Simulation summary

tetragonal GeSi3O8 [P-4], boron replacing silicon (site 2 of 2), 1 in 6 by PBE => lattice constant a 4.898 Å, lattice constant c 7.441 Å, mean distance from the doped site to its 4 nearest neighbours 1.471 Å, change in volume per atom -5.260 %
AuGa, thin (001)-oriented layer, about 13 Å thick, with Al for the outermost Ga by PBE => mean distance to the nearest neighbour 2.628 Å, height between the outermost atoms 11.17 Å, distance from a replaced site to the nearest atom of the rest of the film 2.569 Å
rhombohedral CaCu2ZrSn2 [R3m] by MACE-MPA-0 (machine-learned potential) => volume 22 Å³/atom
tetragonal Ge2Si5C [I-4], neutral germanium-on-silicon antisite defect (next to 1 C), 32-atom cell, from the pure elements by PBE => defect formation energy 0.3 eV
SnHfGeSiO8 [P2] by r2SCAN => mean electron mass 0.34 m_e
Si2SnGe [P-4m2] by GFN1-xTB (tight binding) => bulk modulus 74 GPa
MgSiN2 [R3m], (11-20) surface, 9.2 Å film by HSE06@PBE => ionization energy 5.6 eV
monoclinic GeSiO4 [P21/c], (001) slab, 9.4 Å film by PBEsol => mean distance to the nearest neighbour 1.739 Å, distance between the film's outermost nuclei 8.839 Å, shortest distance between two atoms 1.648 Å